DFT results

ordered InP0.5As0.5 [Ima2, no. 46] by PBE+D3 (remark: doubtful: the gap is so narrow that the bands may be crossed or inverted) → calculated energy band gap 0.1 eV
TaW3C2N2 [Pmm2], +1% biaxial strain in the (001) plane by DFT-PBEsol → D(E) averaged from about 0.2 eV below to about 0.2 eV above EF 0.217 states/eV per atom, energy relative to the unstrained structure 5.633 meV/atom, average in-plane normal stress (+ tensile, − compressive) 8.829 GPa
SnGeTe4 [Cmc21] by LDA+SOC → D(E) averaged from about 0.4 eV below to about 0.4 eV above EF 0.457 states/eV per atom
CuAu-ordered GaP0.5As0.5 by GFN1-xTB (tight binding) (remark: without LO-TO splitting) → highest phonon wavenumber at q = 0 (without LO–TO splitting) 296 1/cm